Crystal & Symmetry & Functional & Enthalpy of formation [eV per atom] & experiment \\
\hline
alpha-hexacelsian (BaAl$_{2}$Si$_{2}$O$_{8}$) & - & PBEsol & -3.10 & BaAl2Si2O8 (phase not stated): formation enthalpy = -4222.1 kJ/mol (298 K) \\
Pb$_{6}$S$_{2}$SeTe$_{3}$ & #47 & r²SCAN & -0.53 & - \\